{"compound": "H₃O⁺-assisted hydrolysis of Si(OH)₃–CH₃ (a cluster mimicking low-k organosilica) at the Si–C bond in water", "system": "1 further explicit water, etchant at 1 mol/L, dissociative path", "method": "DLPNO-CCSD(T)/CBS//B3LYP-D4 plus ωB97M-V/SMD solvation", "remark": "this method missed its lab check; with so few waters the barrier may be far off", "ΔG‡(25 °C, largest rise from reactants or any earlier minimum) [kJ mol⁻¹]": 164.6, "decadic logarithm of the Eyring–Polanyi rate per bond in s⁻¹ at 25 °C with etchant at 1 mol dm⁻³": -16.0}
{"compound": "beta-Ga₂O₃", "system": "beryllium–vacancy complex (Be_{Ga}–V_{O}), on the Ga site with 6 O neighbours at a mean 2.00 Å and the O site with 3 Ga neighbours at a mean 1.87 Å, net spin 1 μB at charge 0 and 0 μB at charge -1, in a metastable form at charge 0", "method": "r2SCAN + one-dimensional multiphonon theory with HSE06 coupling", "remark": "one charge is never the lowest (negative U); such values missed their lab check badly, and real capture can be far faster", "electron capture cross-section σ_n at 300 K via direct multiphonon emission, defect charge q = 0 before capture [cm²]": 1e-13}
{"compound": "Si₂CN₄", "space_group": "Aea2, orthorhombic", "system": "erbium substitutional on carbon", "method": "DFT-r2SCAN", "remark": "a lower state may be missing", "number of unpaired electrons outside 4f shells in charge state -3": 0.0}
{"compound": "the aqueous cleavage of the Si-N bond of Si(NH2)3-NH2 (a cluster model of silicon nitride) by F⁻", "system": "4 further explicit waters, etchant at 1 mol/L, associative path", "method": "r2SCAN-D4/SMD//B3LYP-D4", "remark": "this method missed its lab check", "ΔG(TS3, Si–N cleavage) vs. separated reactants at 25 °C [kJ mol⁻¹]": 38.7, "Gibbs energy ΔG of the post-reactive complex relative to the reactants at infinite separation (25 °C) [kJ mol⁻¹]": -30.2}
{"compound": "InP", "system": "nitrogen–oxygen complex (N_{P}–O_{P}), charge 0, spin 1/2, about Cs symmetry, nucleus: P with 4 In at 2.56 Å, 6.55 Å from the atom with the most spin, mean of 2 alike", "method": "DFT-HSE06", "net spin within the atom's Voronoi cell [electrons]": 0.012, "integrated s spin density inside the atomic PAW sphere [electrons]": 0.002, "integrated p spin density inside the atomic PAW sphere [electrons]": 0.006}
{"compound": "wet-etch reaction in which aqueous OH⁻ breaks the Ge-Ge bond of germanium modeled as a Ge(GeH₃)(OH)₂-GeH₃ cluster", "system": "4 further explicit waters, etchant at 1 mol/L, associative path", "method": "ωB97M-V/C-PCM//B3LYP-D4", "remark": "this method missed its lab check", "Gibbs free energy of association of the separated reactants into the reactant complex at 25 °C [kJ mol⁻¹]": -0.9, "Gibbs energy of activation for TS1 measured from the separated reactants (Ge-O formation and H transfer, 25 °C) [kJ mol⁻¹]": 26.0, "Gibbs free energy of the first intermediate (adduct) relative to the separated reactants at 25 °C [kJ mol⁻¹]": 12.5, "Gibbs free energy of TS2 (Ge–Ge bond cleavage) relative to the separated reactants at 25 °C [kJ mol⁻¹]": 39.5, "free energy of intermediate 2, with the bond cleaved and a new group on the centre, relative to the isolated reactants at 25 °C [kJ mol⁻¹]": 36.1, "TS3 free energy referenced to the free reactants (H transfer, 25 °C) [kJ mol⁻¹]": 53.6}
{"compound": "second transition state in the aqueous cleavage of the Si-O bond of Si(OH)2-O in the ring Si(OH)2O(SiH2O)4 (a cluster model of SiO2) by OH⁻ with N(CH3)4⁺", "system": "3 further explicit waters, etchant at 1 mol/L, its parts already together, associative path; at this point: Si-O breaks", "method": "B3LYP-D4/C-PCM", "Si–O distance to the leaving group [Å]": 2.343, "absolute value of the imaginary frequency [cm^-1]": 178}
{"compound": "interstitial O near SiO₂ on the (0001) and (000-1) faces of 4H-SiC", "system": "0.3 Å into the 4H-SiC from interface 1, the Si face, (0001), of 4H-SiC against SiO2, bonded to 1 C + 1 Si at charge 0, bonded to 2 Si at charge -2", "method": "DFT-r2SCAN", "remark": "one site in one model; the defect moves or rebonds away from this site; its depth differs with its charge; the same calculation in HSE06 missed its lab check", "0/-2 trap level above the valence band edge of 4H-SiC [eV]": 1.87}
{"compound": "CHCN adsorbed on Al/Cu-terminated η2-CuAl(001) (axes b < c < a)", "method": "rev-vdW-DF2", "remark": "this method missed its lab check", "ΔE_f (vs. CH₄(g), NH₃(g), H₂(g)) [eV]": 2.61}
{"compound": "fluorinated α-Al₂O₃ (0001) surface with an F coverage of 10.2 nm⁻²", "system": "ligand transfer F* + AlCl2(CH3) → Cl* + AlFCl(CH3), which hands Cl to a top Al atom (originally bonded to 2 O and 2 F), 1.37 nm² cell", "method": "r2SCAN+rVV10", "remark": "this method missed its lab check on barriers; a higher saddle may lie on the way; a lower path may exist; a more strongly bound state lies off this path; the starting site has a lower form", "overall activation energy with desorption included, taken as the largest climb from any state to a later one [eV]": 1.64}
{"compound": "single Ti adatom on a free-standing 2H WSe₂ monolayer with 2% in-plane biaxial compression", "method": "dielectric-dependent range-separated hybrid r2SCAN", "remark": "the same atoms are lower as another defect; a charge is only barely stable; such values missed their lab check", "E(0/−) - E_VBM [eV]": 2.59, "E_CBM - E(0/−) [eV]": 0.08, "vacuum-aligned ε(0/-1) [eV]": -3.11}
{"compound": "HfZrO4", "space_group": "Pc", "system": "Sc on Hf's site next to Si on Hf's site, polar orthorhombic phase, Hf and Zr in alternate (001) planes, charge 0, spin 1/2, about C1 symmetry, nucleus: Sc with 7 O at 2.04 to 2.80 Å, part of the defect, 2.8 Å from the atom with the most spin", "method": "DFT-HSE06", "remark": "a lower, rearranged state exists", "net spin within the atom's Voronoi cell [electrons]": -0.001, "d-orbital spin population in the atom's PAW sphere [electrons]": -0.001}